unsupported 8-cation-layer ZrO<sub>2</sub> (011) slab cleaved from the monoclinic P21/c phase, with 3 H2O taken up on each face per 38 Å² cell / r2SCAN+rVV10 (remark: the same calculation in HSE06 missed its lab check; sensitive to the arrangement of H; the k-mesh can miss a band edge) / depth of the bulk valence band maximum below the average of the two surface vacuum levels 5.98 eV
unsupported (100) nanosheet comprising 6 cationic layers of orthorhombic Pca21-HfO<sub>2</sub>, polar axis c, with 1 HF taken up on each face per 25 Å² cell / HSE06 on r2SCAN+rVV10 geometries (remark: this method missed its lab check; sensitive to the arrangement of H; the k-mesh can miss a band edge) / depth of the bulk valence band maximum below the average of the two surface vacuum levels 8.85 eV